{"formula": "cleavage of the Zr–O bond by H2SO4 in water for the Zr(OH)3-OZr(OH)3 cluster model of ZrO2", "case": "explicit solvation by 3 extra waters, 1 molar etchant in preassociated form, bond from metal to entering group formed first", "xc": "ωB97M-V/SMD//B3LYP-D4", "remark": "this method missed its lab check; includes the metal's uptake of water; the metal may hold too few waters; forms with a further bridge, which can be much lower, were left out", "Gibbs energy of the first transition state relative to the separated reactants (Zr-O forms, 25 °C) [kJ/mol]": -107.6, "Gibbs energy of the second intermediate relative to the separated reactants (with the bond whole and a new group other than water on the metal, 25 °C) [kJ/mol]": -161.5, "Gibbs energy of the third intermediate relative to the separated reactants (with the bond whole and a new group other than water on the metal, 25 °C) [kJ/mol]": -126.1}
{"formula": "the aqueous oxidation of the Si-Si bond of SiF2-Si on an edge of a ten-atom cage cut from silicon and capped with H, as on a (100) face (a cluster model of silicon) by H2O2 with HF", "case": "3 further explicit waters, etchant at 1 mol/L, its parts already together, multistep oxidation", "xc": "ωB97M-V/SMD//B3LYP-D4", "remark": "this method missed its lab check; in ωB97M-V/SMD it lies below a neighboring minimum, so is no barrier from that side", "Gibbs energy of the first transition state relative to the separated reactants (Si-O forms and H transfer, 25 °C) [kJ/mol]": 37.7}